{"formula": "O guest atoms at the symmetric (112̄1)[11̄00] tilt boundary of hcp Ru", "case": "1.19 solutes per nm² of boundary", "xc": "r2SCAN", "remark": "this method missed its lab check", "segregation energy at the most stable site, relative to the most stable site in bulk Ru (negative = bound) [eV]": -0.60}